Computed values

At the r2SCAN + transition-state theory with a kT/h prefactor level, an ordinary bond between two Si atoms near the boundary between SiO2 and Si0.75Ge0.25(001) epitaxially strained to Si (1.5 Å into the Si0.75Ge0.25 from interface 1, total charge 0, reaction: Si-Si + HF → Si-F + H-Si) (remark: one path at one site in one model; not checked against measurements) shows a log10 of the backward rate constant in s⁻¹, including ZPE correction, at 125 °C of -8.8 and a log10 of the backward rate constant in s⁻¹, including ZPE correction, at 400 °C of 0.3.